DFT results

crystal & case & functional & Bader charge of O (ground state) [e] & Bader charge of O (with the core hole, counting its charge) [e] \\
\hline
(101) surface of α-cristobalite SiO$_{2}$ with a single-silanol density of 4.9 nm⁻² & surface O atom (bonded to H and Si, and to Nb of the adsorbate; donating an H bond to O; 0.2 Å below the adsorbate-free surface's top heavy atom) beside intact adsorbed NbCl5, at a coverage of 0.61/nm² & r2SCAN on r2SCAN+rVV10 geometries & -1.49 & -0.93 \\